DFT results

B3LYP-D4/C-PCM with no outer waters predicts that aqueous [Cd(C6H4N3)(H2O)5]⁺ (octahedral, singlet, ligand bound by 1 ring N; ligand, in any protonation state: benzotriazole) has a d(O–H) of the most positively charged hydrogen of 0.971 angstrom, a zero-point energy of 564.4 kJ/mol and a CN(Cd) of 6.